DD-r2SCAN gives Cu_{In} in bixbyite In2O3 [Ia-3] (In sublattice position coordinated by 6 O atoms, mean separation 2.18 Å, total spin magnetization 3 μB (charge state +1), 2 μB (charge state 0)) (remark: the spin is unsure; the host also self-traps holes; from an extrapolated curve; such barriers missed their lab check, and real ones can be far lower) a classical capture barrier from the configuration-coordinate curves (hole capture at charge 0) of 0.00 eV and a Marcus capture barrier (hole capture at charge 0) of 0.01 eV.
RPBE//rev-vdW-DF2 gives the reaction cod* + O* → cyclo[CH2CH2CHCHCH2CHCHCH]* + OH* on Rh(211) (cod: 1,5-cyclooctadiene) an activation barrier from the separately adsorbed reactants of 1.72 eV.
transition-state theory on rev-vdW-DF2//r2SCAN+rVV10 gives the reaction pyrrole → C4H4N* + H* (by C-H scission) on bare W(110) (1.13 nm² cell, gas at 10 Pa) (remark: this method missed its lab check on sticking probabilities) a Arrhenius activation energy of the reaction from the adsorbed state (250 °C) of 0.73 eV, a log10 of the rate constant of the reaction from the adsorbed state in s⁻¹ (250 °C) of 6.7, a log10 of the reverse rate constant in s⁻¹ (250 °C) of 2.9 and a log10 of the reaction probability per collision (250 °C) of 0.0.
r2SCAN meta-GGA predicts that O on C's site next to interstitial O in 4H-SiC [P63mc] (4H polytype, charge +2, Cs symmetry, local vibrational mode: the 2nd highest of 2, in a phonon gap) has a share of the mode's kinetic energy (on the defect's O nearest to Si) of 0.52, a share of the mode's kinetic energy (on a C 1.46 Å from the defect's O) of 0.07, a share of the mode's kinetic energy (on a Si 1.80 Å from the defect's O, the higher in share of 2 such) of 0.05, a share of the mode's kinetic energy (on a Si 1.80 Å from the defect's O, the lower in share of 2 such) of 0.05, a share of the mode's kinetic energy (on the defect's O nearest to C) of 0.04 and an angle of the motion from the c axis (for the defect's O nearest to Si) of 39 degrees.